DFT results

BaSr2Pd (No. 63), (001)-oriented surface, 10.4 Å film; WC; density of states within about 0.2 eV of the Fermi level 0.874 states/eV per atom
TiW2CrN2 (No. 99), (110)-oriented surface, 8.4 Å film; GAM; density of states within about 0.2 eV of the Fermi level 0.462 states/eV per atom
LaRuFeP2 (No. 119); PBEsol; density of states within about 0.2 eV of the Fermi level 0.631 states/eV per atom; shear modulus (Hill average) 76.15 GPa; Young's modulus (Hill average) 190.8 GPa; elastic constant C11 291.4 GPa; elastic constant C12 110.4 GPa; elastic constant C13 92.42 GPa
Pd5Sn (No. 155), (10-10)-oriented surface, 6.9 Å film; HSE06 (remark: doubtful); density of states within about 0.2 eV of the Fermi level 0.482 states/eV per atom
Ca3Mg4Y2 (No. 164); PBEsol; density of states within about 0.2 eV of the Fermi level 1.019 states/eV per atom; shear modulus (Hill average) 16.49 GPa; Young's modulus (Hill average) 42.17 GPa; elastic constant C11 62.66 GPa; elastic constant C12 18.30 GPa; elastic constant C13 14.67 GPa
TaFe2Pt (No. 119), (100)-oriented surface, 5.6 Å film; PBEsol; density of states within about 0.2 eV of the Fermi level 1.180 states/eV per atom; spin polarisation near the Fermi level -43.41 %; largest spin moment on one atom 2.757 μB
C40 tantalum digermanide, (0001)-oriented surface, 4.5 Å film; PBEsol; density of states within about 0.2 eV of the Fermi level 0.647 states/eV per atom
PdNi2Sn4 (No. 166); HSE06; density of states within about 0.2 eV of the Fermi level 0.275 states/eV per atom